Within HSE06 on a learned potential's paths, Al migration by the vacancy mechanism in GaAlO3 [R32] (charge: 3, path: the easiest) is found to have an Em (hops between the migrating species' own sites only) of 1.52 eV.

Within r2SCAN on a learned potential's paths, Cu migration by the vacancy mechanism in stannite Cu2CdSnSe4 [I-42m] (path: the easiest) is found to have an Em (hops between the migrating species' own sites only) of 1.08 eV.

Ge vacancy hopping in half-Heusler TiPtGe (path: the easiest) was studied in r2SCAN on a learned potential's paths, where its Em (hops between the migrating species' own sites only) equals 3.32 eV.

Y migration by the vacancy mechanism in Y7ScO12 [C2/c] (charge: 3, path: the easiest) was studied in HSE06 on a learned potential's paths, where its Em (hops between the migrating species' own sites only) equals 2.55 eV.

Within HSE06 on a learned potential's paths, In vacancy hopping in luzonite-type InGa₃P₄ (ion charge: 3, path: the easiest) is found to have an Em (hops between the migrating species' own sites only) of 4.08 eV.

Al vacancy hopping in Ga₇AlAs₈ [F4̄3m] (ion charge: 3, path: the easiest) was studied in HSE06 on a learned potential's paths, where its Em (hops between the migrating species' own sites only) equals 5.05 eV.

La vacancy hopping in La₃YO₆ [R3̄] (ion charge: 3, path: the easiest) was studied in HSE06 on a learned potential's paths, where its Em (hops between the migrating species' own sites only) equals 2.11 eV.

Within r2SCAN on a learned potential's paths, Mg vacancy hopping in MgZn₃O₄ [Pmn2₁] (ion charge: 2, path: the easiest) is found to have an Em (hops between the migrating species' own sites only) of 2.81 eV.

Sc vacancy hopping in Sc₃MoO₆ [R3̄] (ion charge: 3, path: the easiest) was studied in r2SCAN+U on a learned potential's paths, where its Em (hops between the migrating species' own sites only) equals 1.99 eV.